Simulation summary

crystal & space group & system & theory & remark & result \\
\hline
Mo$_3$Al & Pm$\bar{3}$n, #223 & Cl interstitial, energetically preferred site, Cl with 3 Mo and 2 Al neighbors, referenced to Cl$_2$ gas & PBEsol on rescaled r²SCAN geometries & not checked against measurements & solution energy E$_{sol}$ excluding zero-point energy 6.00 eV; zero-point-corrected dissolution energy (zero-point term from r²SCAN) 6.05 eV \\
amorphous Si3N4 with 4.3 NH2 and 4.3 NH per nm² & - & tricarbonyl(trimethylenemethane)ruthenium adsorbed on a full inhibitor layer of dichlorodimethylsilane (bound by SiMe2Cl2 + H* → SiC2H6Cl* + HCl; 2.6 per nm²), less one molecule per cell,, 1.16 nm² cell, gas at 10 Pa & transition-state theory on optB88-vdW//r²SCAN+rVV10 & not checked against measurements; one patch of a glass that a learned potential made; the slab has a lower form; with estimated vibrations & log10 of the equilibrium fractional coverage by the intact molecule at 250 °C, ignoring reactions -6.8 \\
outward diffusion of C at the Ru/Si-terminated CsCl-type RuSi(110) surface & - & 1.4 C atoms/nm², from its most stable site up to 2.15 Å deep to that on the surface & r²SCAN+rVV10 + harmonic transition-state theory on rescaled rev-vdW-DF2 geometries and vibrations & not checked against measurements & rate constant at 200 °C expressed as log₁₀(k/s⁻¹) 11.0; rate constant at 300 °C expressed as log₁₀(k/s⁻¹) 11.4; rate constant at 400 °C expressed as log₁₀(k/s⁻¹) 11.7 \\
amorphous-phase InGaZnO$_4$ & - & O atom (bonded to 1 In, 2 Ga and 1 Zn at 1.90 to 2.20 Å), no defects, quench #4 & LAK on r²SCAN geometries & such values missed their lab check; a learned potential made the glass & ¹⁷O C_Q -2.42 MHz \\
3C-silicon carbide & F$\bar{4}$3m, #216 & Au-on-Si substitution & DD-RSH-CAM & spin-orbit coupling matters here, and is left out; less sure for a partly filled d or f shell; a charge may not be stable & double donor level (2+/+) above E$_v$ 0.22 eV; double donor level (2+/+) below E$_c$ 2.22 eV; double acceptor level (-/2-) above E$_v$ 2.36 eV; double acceptor level (-/2-) below E$_c$ 0.09 eV \\
C-doped Σ3 (111)[1$\bar{1}$0] coherent twin grain boundary of fcc Cu & - & interstitial solute, 1.51×10¹⁴ atoms/cm² & PBEsol + Landauer transport & the same calculation in r2SCAN missed its lab check on pure metals' clean boundaries; the solute hardly binds there; the solute's site lies off the boundary plane & Δγ$_{GB}$ (specific resistance change from the clean GB) 0.19 fΩ m²; resistance-area product 0.219 fΩ m²; mean electron reflectance 19.6 %; conductance per area from the Landauer formula 0.8963 ×10¹⁵ S/m² \\
non-polar orthorhombic (Pbcn) Hf0.5Zr0.5O2 with Nb on 6.25% of the cation sites and N on 3.12% of the anion sites & - & stress-free, one quasi-random Hf15Zr15Nb2O62N2 cell & r²SCAN+rVV10 & - & V per cation 36.52 Å3 \\
dimerized Si(100)-(2×1) with one terminal Si-H bond per dimer atom & - & etch step (*Si)2(*SiH)SiH + HCl(g) → (*Si)2SiHCl + *SiH2 (HCl breaking the Si-Si dimer bond; biaxially strained by +2%), simulation cell of 1.23 nm² & transition-state theory on r²SCAN+rVV10 & this method missed its lab check on barriers & base-10 logarithm of the reaction rate in s⁻¹ per unoccupied site, starting from the gaseous reactant at 1 Torr and 25 °C -16.4; base-10 logarithm of the reaction rate in s⁻¹ per unoccupied site, starting from the gaseous reactant at 1 Torr and 250 °C -8.0; base-10 logarithm of the reaction rate in s⁻¹ per unoccupied site, starting from the gaseous reactant at 1 Torr and 600 °C -3.4; log₁₀[k(25 °C)/s⁻¹] for reaction from the adsorbed complex -10.2 \\
gaseous IrH2F2⁺ & - & triplet, rearranged, cation of: difluorodihydridoiridium & B2GP-PLYP-D3(BJ)//ωB97X-D3(BJ) & the singlet is spin-contaminated, so the true gap is probably about twice this & electronic energy of the singlet state with respect to the triplet state 0.30 eV \\
single F adsorbate per surface cell on the (110) surface of Os$_2$Al$_3$-type Ru$_2$Al$_3$ & - & surface unit cell of area 155 Å² & r²SCAN + Boltzmann transport & this method missed its lab check on pure metals & non-specularity 1 − p of electron scattering (0 if specular) 0.550; dρ/d(1/t) per surface in the thick-film limit, averaged over transport directions 28.00 μΩ cm nm; resistivity size-effect coefficient per surface, Δρ × t, thick-film limit, transport along [1$\bar{1}$0] 19.81 μΩ cm nm; resistivity size-effect coefficient per surface, Δρ × t, thick-film limit, transport along [001] 36.17 μΩ cm nm; diffuse surface scattering cross section per defect 20.4 Å²; added resistivity × thickness versus the clean surface, scaled to one defect per nm² 10.38 μΩ cm nm \\
the reaction TaNCl* → TaN* + Cl* on N-terminated ε-TaN(10-11) & - & - & harmonic transition-state theory on r²SCAN+rVV10//rev-vdW-DF2 & the same calculation in rev-vdW-DF2 missed its lab check on barriers & base-10 logarithm of the forward reaction rate constant in s⁻¹ at 200 °C 6.5; base-10 logarithm of the forward reaction rate constant in s⁻¹ at 300 °C 7.5; base-10 logarithm of the forward reaction rate constant in s⁻¹ at 400 °C 8.2; base-10 logarithm of the per-site reverse rate constant in s⁻¹ at 300 °C and unit coverages 9.4 \\
reaction MoH(EtCp)* → Mo(EtCp)* + H* on Mo(110) & - & - & RPBE//rev-vdW-DF2 & the top lies below the separated reactants or products & activation energy (E$_a$) relative to the adsorbed reactant state -0.21 eV \\
MoNiP$_2$ & P6$_3$/mmc, #194 & geometry optimized at the r²SCAN level & HSE06 + Boltzmann transport with a constant relaxation time & the same calculation in r2SCAN missed its lab check on Hall coefficients for a constant mean free path; the mean Hall coefficient's sign depends on the scattering that is assumed & ordinary low-field Hall coefficient R$_H$ for B ∥ a at 295 K (negative for electrons) 7.60 ×10⁻¹⁰ m³/C; low-field ordinary Hall coefficient R$_H$ at 295 K for B ∥ c -10.6 ×10⁻¹⁰ m³/C; low-field ordinary Hall constant at 295 K, averaged over field directions (positive if hole-like) 1.53 ×10⁻¹⁰ m³/C \\
the aqueous cleavage of the B-O bond of B(OH)2-OSi(OH)3 (a cluster model of borosilicate glass) by acetic acid & - & 3 further explicit waters, etchant at 1 mol/L, associative path & LC-ωPBE-D3(BJ)/SMD//B3LYP-D4 & this method missed its lab check & Gibbs free energy of the reactant complex relative to the separated reactants at 25 °C 17.5 kJ/mol; Gibbs energy of activation for TS1 measured from the separated reactants (B-O formation and H transfer, 25 °C) 45.8 kJ/mol; Gibbs free energy of the first intermediate (adduct) relative to the separated reactants at 25 °C 45.9 kJ/mol; Gibbs free energy of the second intermediate (adduct) relative to the separated reactants at 25 °C 52.7 kJ/mol; G$_{rel}$ of the 3rd TS (B-O bond-breaking step, T = 25 °C, zero at isolated reactants) 65.0 kJ/mol; ΔG(separated reactants → product complex) at 25 °C 49.8 kJ/mol \\
gas-phase ion-pair dissociation e⁻ + InCl$_2$(AsH$_3$) → InCl(AsH$_3$)⁺ + Cl⁻ + e⁻ & - & - & CCSD(T)//ωB97X-D3(BJ) & not checked against measurements & thermodynamic energy threshold E$_{thr}$ at 0 K 6.88 eV \\
Ge & Fd-3m & slip by 1/6[11-2] on (111), in the glide set, under 3% compressive strain along the plane's normal, counting the work against that constant stress & DFT (r2SCAN) & - & length of the slip vector, b 2.318 angstrom \\